Simulation summary

Calculations on zinc blende Al0.67Sc0.33N with Mg on 2.08% of the cation sites and Si on 2.08% of the cation sites (stress-free, one quasi-random Al30Sc16SiMgN48 cell) with r²SCAN+rVV10 yield an effective coordination number of Si of 4.0, a mean bond length around Si of 1.788 angstrom, an effective coordination number of N of 3.8 and a mean bond length around N of 1.947 angstrom.
Calculations on a (100)-oriented anatase TiO2/SiO2 superlattice ((m, n) = (2, 2) cation layers, stress σ = 0, space group P2/m) with r²SCAN+rVV10 (remark: not checked against measurements) yield an effective coordination number of Si of 5.2, a maximum atomic displacement of Si relative to its ideal position of 0.64 angstrom and a maximum atomic displacement of O relative to its ideal position of 0.59 angstrom.